Computed values

DFT-HSE06 predicts that C incorporated on the N sublattice (C_N) (next to 2 Nb, 1 Ti and 3 W) in TiNbW₂N₄ [Amm2] (1 in 12) (remark: doubtful: it includes the strain energy of another functional's geometry) has a substitution energy of 0.07 eV.
MACE-MPA-0 (machine-learned potential) gives IrNi₇GeSi₇ [Pm] a shear modulus (Hill average) of 70.33 GPa, a Young's modulus (Hill average) of 184.3 GPa and a Poisson's ratio (Hill average) of 0.310.
r2SCAN+rVV10 predicts that Sn incorporated on the Zn sublattice (Sn_Zn) in zinc telluride [F4̄3m] (1 in 16) has a theoretical widest gap near the Fermi level of 0.859 eV and a theoretical gap between filled and empty levels of 0.859 eV. Measurements on undoped ZnTe (cubic, F-43m) find a band gap of 2.26 eV (300 K).
DFT (LDA) predicts that Sc substituting for Y in beta-Y2Si2O7 [C2/m] (16.7% Sc) has a theoretical widest gap near the Fermi level of 4.715 eV and a theoretical gap between filled and empty levels of 4.715 eV.
DFT-PBEsol predicts that Ru2CoNiAl4 [I4/mmm] has a lowest optical phonon at the zone centre (negative if imaginary) of 146.2 cm⁻¹.
PET-OMat-S (machine-learned potential) predicts that ZrVNi4Ga2 [P4/mmm] has an energy of mixing from VNi2Ga and ZrNi2Ga in the Fm-3m structure of -7.046 meV/atom.
DFT-HSE06 predicts that the (110) surface of Y₅IrZn₄ [P4/mmm] (4.9 Å film) (remark: doubtful: it includes the strain energy of another functional's geometry) has a surface energy of 1.16 J/m².
MACE-MPA-0+D3(BJ) (machine-learned potential) gives CdHg2Se3 [Cc] an energy of formation of -0.32 eV per atom.
PBEsol+DMFT predicts that Mn incorporated on the Fe sublattice (Mn_Fe) (6-fold site) in La₂Fe₃ [P3̄m1] (1 in 18) has a largest lasting moment of a d shell in the paramagnet of 2.913 μB and a largest instantaneous moment of a d shell of 3.267 μB.
PET-OMAD-S (machine-learned potential) gives a neutral vacancy on the Rh sublattice (V_Rh) in Rh₂Pd₇ [P3̄1m] (27-atom cell, Pd-rich) a defect formation energy of 1.69 eV.
DFT-r2SCAN predicts that a neutral Sb interstitial in Ba4SbSe2Br [I4/mmm] (32-atom cell, from the pure elements) (remark: doubtful: it includes the strain energy of another functional's geometry) has a defect formation energy of 2.86 eV.
DFT-r2SCAN gives the (100) surface of TaIr2Ga [I4/mmm] (8.0 Å film) a surface energy of 2.71 J/m².
DFT-PBEsol predicts that In₃Ga₂Te₅ [C2/m] has a bulk modulus of 49 GPa.
DFT-HSE06 gives the (100) surface of SrIr₂Si₂ [P4/nmm] (4.1 Å film) (remark: doubtful: it includes the strain energy of another functional's geometry) a surface energy of 1.35 J/m².
DFT-PBEsol predicts that Cs₂CdPb [Cmcm] has an energy of formation of -0.18 eV per atom.
DFT-r2SCAN predicts that a neutral Sn vacancy in URuSn [P31m] (27-atom cell, from the pure elements) (remark: doubtful: it includes the strain energy of another functional's geometry) has a defect formation energy of 2.03 eV.
r2SCAN+rVV10 predicts that the (110) surface of CoNiAs [F4̄3m] (5.7 Å film) has a surface energy of 1.76 J/m².
DFT-HSE06 predicts that Hf₃Zr₆Ti₃Fe₂Se₄ [P31m] (remark: doubtful: it includes the strain energy of another functional's geometry) has an energy of mixing from Hf3Zr3FeSe2 and Zr3Ti3FeSe2 in the P31m structure of 38.83 meV/atom.
HISS predicts that a 2D slab of AgBrCl [Cm] (4 layers) (remark: doubtful) has a work function of 7.03 eV.
DFT-HSE06 gives Ga2Al2B2As5P [C2] a theoretical band gap of 1.26 eV.
r2SCAN+D3(BJ) predicts that MoVS₃Se [P3m1] has a density of states within about 0.4 eV of the Fermi level of 0.155 states/eV per atom, a spin polarisation near the Fermi level of -46.36 % and a largest spin moment on one atom of 0.960 μB.
DFT-r2SCAN gives vanadium incorporated on the Sn sublattice in Zn₂SnSe₄ [I4̄] (1 in 5) a lattice constant a of 5.608 Å, a lattice constant c of 11.29 Å, a mean distance from the doped site to its 4 nearest neighbours of 2.355 Å and a change in volume per atom of -1.045 %.
DFT-r2SCAN gives the (110) surface of Y₈C₄Bi [C2/m] (6.9 Å film) a mean distance to the nearest neighbour of 2.360 Å, a distance between the film's outermost nuclei of 5.928 Å and a shortest distance between two atoms of 2.219 Å.
AM05 predicts that the (100) surface of ScSeS [P-1] (14.9 Å film) has an ionization potential of 4.39 eV.